| Crystal | Symmetry | System | Method | Result |
|---|---|---|---|---|
| beta-MoGe2 | - | biaxially strained by +1% in the (001) plane, cell otherwise fixed | DFT-PBEsol | electronic DOS in a window of about ±0.2 eV centered on the Fermi energy 0.231 states/eV per atom; avg. Fermi velocity vF 3.896 10⁵ m/s; strain energy 3.871 meV atom⁻¹; average in-plane stress (σxx + σyy)/2 (tensile > 0) 4.271 GPa |
| hexagonal Sc2GaAlO6 | P-6m2, No. 187 | +0.8% [0001] uniaxial strain | DFT-HSE06 | theoretical band gap Eg 4.97 eV |
| HfMoSe3Te | P3m1 | +1% biaxial strain in the (0001) plane | rev-vdW-DF2 | length of lattice vector a 3.515 angstrom; cell length c 13.35 angstrom; theoretical density 7.427 g/cc; average nearest-neighbor distance 2.652 angstrom; min. Hf–1NN distance 2.621 angstrom; maximum first-shell bond length around hafnium 2.901 angstrom |
| trigonal SnSbCl | P3m1, No. 156 | - | SCAN | avg. Fermi velocity vF 3.157 10⁵ m/s |